First-principles data

When rhombohedral CeBa2PoO6 (space group R-3) is calculated with DFT-HSE06, the calculated energy gap is 2.80 eV.
When monoclinic C6H14ClNO (space group P21) is calculated with DFT-HSE06, the calculated energy gap is 6.84 eV.